Calculated properties

Formula & Case & Method & Remark & Result \\
\hline
(101)-oriented alpha-cristobalite SiO$_{2}$ with 4.9 Q3 Si-OH surface sites per nm² & loss peak (mostly the O-H stretch of OH bonded to Si) in the infrared difference spectrum (after less before, reacting groups only, field normal to the surface, 20 cm-1 line width) of the step O-H* + HfBr4 → O-HfBr3* + HBr, in-plane cell area of 1.6 nm² & r2SCAN+rVV10 & such values missed their lab check in r2SCAN+rVV10; the product may have lower forms & wave number (harmonic) 3779 cm^-1 \\
(0001) surface of β-Si$_{3}$N$_{4}$ bearing 6.0 NH$_{2}$ and 6.0 NH per square nanometer & band of the symmetric N-H stretch of weakly hydrogen-bonded NH2 bonded to Si (one mode per cell) at the reacting site before the step N-H* + SiH2I2 → N-SiH2I* + HI, in-plane cell area of 1.5 nm² & DFT-PBEsol & such values missed their lab check in r2SCAN+rVV10 & wave number (harmonic) 3367 cm^-1 \\
(001) face of silicon (2×1 structure, rest of the surface covered with H) & band of the antisymmetric deformation of GeH3 bonded to Ge (2 modes per cell) at the reacting site after the step GeH4(g) → GeH3* + H* (at the two atoms of one dimer (bare Ge and bare Ge)), in-plane cell area of 2.4 nm² & DFT-PBEsol & the product may have lower forms & intensity-weighted mean harmonic frequency 841 cm^-1 \\
OH-covered monoclinic HfO$_{2}$($\bar{1}$11) (2.3 terminal OH nm⁻², 2.3 bridging OH nm⁻²) & band of the O-H stretch of OH bonded to Hf (one mode per cell) at the reacting site before the step O-H* + SiMe3(NMe2) → O-SiMe3* + HNMe2, in-plane cell area of 1.3 nm² & rev-vdW-DF2 & such values missed their lab check in r2SCAN+rVV10 & wave number (harmonic) 3684 cm^-1 \\